Calculated properties

formula, space group, case, theory, remark, result
cubic LaAlO3, Pm-3m, "+2.25% biaxial strain in the (001) plane, other dimensions held", BLYP+D4, -, frequency of the lowest Γ-point optical mode (negative values denote imaginary frequencies) 106.3 1/cm
Li3AgAuF5 (lithium silver gold fluoride), No. 44, -, vdW-DF2, -, atomic volume 12 Å^3/atom
tantalum mononitride, No. 194, -, PBEsol, -, frequency of the lowest Γ-point optical mode (negative values denote imaginary frequencies) 148.5 1/cm
Sr2MnVO6 (strontium manganese vanadium oxide), No. 123, -, PBEsol, doubtful: it includes the strain energy of another functional's geometry, E_form -2.6 eV atom⁻¹
Co3NiSi8 (cobalt nickel silicide), No. 166, at 10 GPa, PW91, -, density of states within about 0.4 eV of the Fermi energy 0.256 states/eV per atom
Ir2PtNiGe4 (iridium platinum nickel germanide), No. 6, -, PET-OMat-S (machine-learned potential), -, atomic volume 16 Å^3/atom
Ti2CuAl intermetallic, No. 123, same cell size and shape as Pt2CuAl, r²SCAN, -, density of states within about 0.2 eV of the Fermi energy 1.014 states/eV per atom; average Fermi velocity 2.480 10⁵ m/s
hexagonal NiSe, P63/mmc, -, rev-vdW-DF2, -, computed electronic band gap 0.0 eV